compound; symmetry; theory; remark; result
W₂B(001) [I4/mcm]/AlP(100) [F4̄3m] junction; -; r²SCAN+rVV10; -; "shortest distance across 2.26 Å; interface dipole -0.890 eV"
2D heterostructure InSe/MoS₂; -; r²SCAN+rVV10 with HSE06 band edges; -; electron barrier from the lower sheet into the upper 0.111 eV
Pmn21 Cu2CdSiSe4(010) on I-42d CuGaSe2(101); -; r²SCAN+rVV10; -; "work of separation 0.266 J/m²; shortest distance across 2.43 Å; interface dipole -0.328 eV"
I4/mmm SnF4(001) on F-43m InP(100); -; r²SCAN+rVV10 with HSE06 band edges; -; "valence offset (film less substrate) -4.26 eV; conduction offset (film less substrate) -0.0986 eV"
NaCl(110) [Fm3̄m]/BaSiN₂(010) [Cmce] heterojunction; -; r²SCAN+rVV10 with HSE06 band edges; -; "valence offset (film less substrate) -4.09 eV; conduction offset (film less substrate) -1.54 eV"
LuNiBC; P4/nmm; r²SCAN+rVV10; -; bulk modulus 182 GPa
a-HfO₂/Fe₃Hf interface; -; r2SCAN meta-GGA; a learned potential made the glass; "work function of the parted electrode 3.65 eV; unrelaxed work of separation 3.40 J/m²"
Si(110) [Fd3̄m]/YF₃(010) [Pnma] heterojunction, coincidence cell 2; -; r²SCAN+rVV10 with HSE06 band edges; -; "valence offset (film less substrate) 6.42 eV; conduction offset (film less substrate) -2.78 eV"
2D heterostructure GaS/SiH; -; HSE06 with r²SCAN's spin-orbit shift; -; "calculated lower sheet's gap 2.91 eV; calculated upper sheet's gap 3.30 eV"
Cu₂HgGeS₄(001) [I4̄2m]/GaAs(100) [F4̄3m] junction; -; r²SCAN+rVV10; -; "work of separation 1.21 J/m²; shortest distance across 2.34 Å; interface dipole -0.459 eV"
ZrMo₂(110) [Fd3̄m]/Cu₂SnS₃(010) [Cc] junction; -; r²SCAN+rVV10; this method failed a lab check: work of separation; work of separation 3.50 J/m²
Ge/Si0.1875Ge0.8125 on Si0.75Ge0.25(001); -; HSE06 + spin-orbit coupling; -; "electron barrier from the first layer into the second -0.0936 eV; hole barrier from the first layer into the second 0.202 eV; calculated first layer's gap 0.583 eV; calculated second layer's gap 0.692 eV"